* Mn-substituted wurtzite ZnO (33.3% cation-site substitution), zero stress, one Zn32Mn16O48 special quasirandom structure (SQS): r2SCAN+rVV10 (remark: an electronic state is unsure) crystal density 5.307 g/cm³
* the reaction Ir(Cp)* → Ir* + (Cp)* on Ir(100): rev-vdW-DF2 (remark: this method missed its lab check; DFT didn't follow the whole path) activation energy from the adsorbed reactant 1.41 eV